First-principles data

Within DFT (r2SCAN), Ba2O6SrW [R-3] is found to have an electron occupation of the 5p subshell per barium atom of 5.9, a barycentre of the filled part of the Ba 5p band referenced to the valence band edge E_v of -10.69 eV, an electron occupation of the 5d subshell per tungsten atom of 3.0, a barycentre of the filled part of the W 5d band referenced to the valence band edge E_v of -3.65 eV, an electron occupation of the 2p subshell per oxygen atom of 5.1 and a barycentre of the filled part of the O 2p band referenced to the valence band edge E_v of -1.62 eV.
BaSb2Xe5F22 [Fmmm] was studied in DFT (r2SCAN), where its electron occupation of the 5p subshell per barium atom equals 6.0, its barycentre of the filled part of the Ba 5p band referenced to the valence band edge E_v equals -9.52 eV, its electron occupation of the 5s subshell per antimony atom equals 0.6, its barycentre of the filled part of the Sb 5s band referenced to the valence band edge E_v equals -7.94 eV, its electron occupation of the 5p subshell per antimony atom equals 0.8 and its barycentre of the filled part of the Sb 5p band referenced to the valence band edge E_v equals -4.82 eV.
Within DFT (r2SCAN), LiSmEu2O4 [Pnma] is found to have an electron occupation of the 2p subshell per oxygen atom of 4.9 and a normalized first moment of the occupied O 2p projected density of states about E_F of -4.95 eV.
Al5Ca4 [P63/mmc] was studied in DFT (r2SCAN), where its electron occupation of the 3p subshell per aluminum atom equals 2.8 and its normalized first moment of the occupied Al 3p projected density of states about E_F equals -2.54 eV.
GaIrRhTa [I-4m2] was studied in DFT (r2SCAN), where its electron occupation of the 5d subshell per tantalum atom equals 3.8, its normalized first moment of the occupied Ta 5d projected density of states about E_F equals -3.94 eV, its electron occupation of the 4d subshell per rhodium atom equals 8.3, its normalized first moment of the occupied Rh 4d projected density of states about E_F equals -3.53 eV, its electron occupation of the 5d subshell per iridium atom equals 7.9 and its normalized first moment of the occupied Ir 5d projected density of states about E_F equals -3.83 eV.
Within DFT (r2SCAN), Rh2Sn7Y3 [Cmmm] is found to have an electron occupation of the 5p subshell per tin atom of 2.7 and a normalized first moment of the occupied Sn 5p projected density of states about E_F of -3.23 eV.
Within r2SCAN+rVV10, CuSnTe3Y [Cmcm] is found to have an electron occupation of the 4d subshell per yttrium atom of 2.0, an electron occupation of the 3d subshell per copper atom of 9.8, a barycentre of the filled part of the Cu 3d band referenced to the valence band edge E_v of -2.33 eV, an electron occupation of the 5s subshell per tin atom of 1.9, a barycentre of the filled part of the Sn 5s band referenced to the valence band edge E_v of -6.32 eV and an electron occupation of the 5p subshell per tin atom of 1.7.
Within DFT (r2SCAN), AgCaS3Y [Cmcm] is found to have an electron occupation of the 4d subshell per silver atom of 9.7, a barycentre of the filled part of the Ag 4d band referenced to the valence band edge E_v of -4.06 eV, an electron occupation of the 4d subshell per yttrium atom of 1.9, an electron occupation of the 3p subshell per sulfur atom of 5.0 and a barycentre of the filled part of the S 3p band referenced to the valence band edge E_v of -2.42 eV.